Within PBEsol on HSE06 geometries, Rh on Ga's site in wurtzite GaN in P63mc (charge 0, spin 1, about C3v symmetry, nucleus: Ga with 4 N at 1.94 to 1.96 Å, 3.15 Å from the atom with the most spin, mean of 3 alike) is found to have a C_Q(⁶⁹Ga) of -3.24 MHz and a spin density integrated over the atom's Voronoi cell of 0.002 electrons.